crystal & symmetry & functional & excess enthalpy over a mechanical mixture of R3m Ga2TeS and R3m In2TeS [meV atom⁻¹] \\
\hline
InGaTeS & Pm & vdW-DF2 & 11.55 \\